Calculated properties

Calculations on Sn replacing Ge (SnGe) (4-fold site) in ZnRh4La2Ge3 (space group C222, orthorhombic) (substitution level 1/9) with r2SCAN yield a substitutional energy of 0.24 eV.
Calculations on montroydite (HgO) with HSE06+D3(BJ) yield a calculated maximum bandgap in the neighbourhood of the Fermi energy of 2.610 eV and a calculated gap between the highest occupied and lowest unoccupied levels of 2.610 eV. In the lab, it shows a band gap of 1.9 eV (montroydite).
With HSE06, we obtain for HfZr3P4 (space group Pm-3m) a near-Fermi-level density of states (DOS, window half-width ≈ 0.4 eV) of 0.376 states/eV per atom.
Calculations on the (110) WTa4C5 surface (space group I4/mmm, tetragonal) (8.8 Å thick film) with r2SCAN+SOC yield a near-Fermi-level density of states (DOS, window half-width ≈ 0.2 eV) of 0.359 states/eV per atom.
Calculations on the (010) Ni5Ti surface (space group Cmmm, orthorhombic) (21.1 Å thick film) with PBEsol yield a near-Fermi-level density of states (DOS, window half-width ≈ 0.2 eV) of 1.075 states/eV per atom.
With HSE06, we obtain for MgRbSb (space group P4/nmm, tetragonal) a calculated energy band gap of 1.64 eV.
With r2SCAN+rVV10, we obtain for Ge replacing O (GeO) (2-fold site) in CuSiO3 (space group Pmma, orthorhombic) (substitution level 1/24) (remark: not the ground state) a substitutional energy of 7.46 eV.
Calculations on a neutral vacancy on the Pt sublattice (VPt) in Pt2YCa (space group P4/mmm, tetragonal) (32-atom supercell) with r2SCAN+SOC yield a near-Fermi-level density of states (DOS, window half-width ≈ 0.4 eV) of 0.433 states/eV per atom.